{"compound": "C10H10Cl4N6Zn", "space_group": "Cmc21, orthorhombic", "method": "r²SCAN+rVV10", "electron occupation of the 1s subshell per hydrogen atom": 0.6, "barycentre of the filled part of the H 1s band referenced to the valence band edge E_v [eV]": -6.60, "electron occupation of the 3p subshell per chlorine atom": 5.7, "barycentre of the filled part of the Cl 3p band referenced to the valence band edge E_v [eV]": -0.93}
{"compound": "LaMnO3", "space_group": "P63/mmc, hexagonal", "method": "r²SCAN+U", "R(450 nm) [%]": 16, "R(550 nm) [%]": 14, "R(633 nm) [%]": 14, "R(650 nm) [%]": 14}
{"compound": "KY(NH2)4", "space_group": "C2/c, monoclinic", "method": "r2SCAN meta-GGA", "D_calc [g/cm3]": 2.08}
{"compound": "WAlB", "space_group": "Cmcm", "method": "r2SCAN meta-GGA", "shear modulus G [GPa]": 161, "Young's modulus (Y) [GPa]": 395, "Poisson's ratio (μ)": 0.23, "D_calc [g/cm3]": 10.6, "hydrostatic bulk modulus [GPa]": 244, "universal anisotropy index (5G_V/G_R + K_V/K_R − 6)": 0.39}
{"compound": "La2Zn15Ga2", "space_group": "R-3m, rhombohedral", "method": "r2SCAN meta-GGA", "Drude plasma energy ħΩ_p [eV]": 4.29, "Fermi-surface rms average of v_F [×10⁵ m/s]": 7.41, "product of resistivity and mean free path [×10⁻¹⁶ Ω m²]": 20.8, "ω_p,min [eV]": 4.04, "largest principal plasma frequency [eV]": 4.77, "product of resistivity and electron mean free path along the most favourable axis [×10⁻¹⁶ Ω m²]": 17.7}
{"compound": "PtZnBi", "space_group": "F-43m, cubic", "method": "r2SCAN meta-GGA", "Drude plasma energy ħΩ_p [eV]": 6.27, "Fermi-surface rms average of v_F [×10⁵ m/s]": 10.1, "product of resistivity and mean free path [×10⁻¹⁶ Ω m²]": 12.9}
{"compound": "Hf2NiPd3Al2", "space_group": "P3m1", "method": "r2SCAN meta-GGA", "B_0 [GPa]": 166}
{"compound": "Pd6Pt2Ge", "space_group": "P-1, triclinic", "method": "HSE06 hybrid DFT", "calculated band-gap energy [eV]": 0.00}
{"compound": "Co2PtSe6", "space_group": "C2/m, monoclinic", "method": "r²SCAN+rVV10", "N_3d(E_F) of Co in states/(eV·Co atom)": 0.66, "N_5d(E_F) of Pt in states/(eV·Pt atom)": 0.14, "N_4p(E_F) of Se in states/(eV·Se atom)": 0.48}
{"compound": "K3PtO2", "space_group": "Pnnm", "method": "r2SCAN meta-GGA", "maximum sphere-projected spin moment [Bohr magnetons]": 0.40, "energy by which the best altermagnetic configuration is favored over the best non-altermagnetic one [meV per magnetic atom]": -0.4}
{"compound": "NaCuHfSe3", "space_group": "Pnma, orthorhombic", "method": "r²SCAN + SOC", "hole-band spin splitting [meV]": 0.00, "linear spin-splitting coefficient for holes [eV Å]": 0.00, "SOC-induced conduction-band spin splitting [meV]": 0.00, "conduction-band spin-splitting constant α [eV Å]": 0.00}
{"compound": "Ti5Mn4Cu", "space_group": "P4/mmm", "method": "r2SCAN meta-GGA", "first-neighbor distance r(Ti–Mn) [Å]": 2.53, "first-neighbor distance r(Ti–Cu) [Å]": 2.67}
{"compound": "Na2PaPuS4", "space_group": "P2/m, monoclinic", "method": "HSE06 hybrid DFT", "calculated band-gap energy [eV]": 0.00}
{"compound": "Zr4RhSi", "space_group": "P4/mcc", "method": "r2SCAN meta-GGA", "imaginary part of the interband dielectric function at 0.5 eV": 89, "imaginary part of the interband dielectric function at 0.75 eV": 61, "imaginary part of the interband dielectric function at 1 eV": 44, "imaginary part of the interband dielectric function at 1.25 eV": 35, "imaginary part of the interband dielectric function at 1.5 eV": 31, "imaginary part of the interband dielectric function at 2 eV": 22}
{"compound": "Li8Mn2Fe2O11", "space_group": "P1, triclinic", "method": "r²SCAN+U", "volume per atom [Å³ per atom]": 9.1}
{"compound": "CeAgPa2O8", "space_group": "F222", "method": "r2SCAN meta-GGA", "m_e* along a [m_e]": 4.8, "b-axis electron effective mass [m_e]": 9.0, "c-axis electron effective mass [m_e]": 12}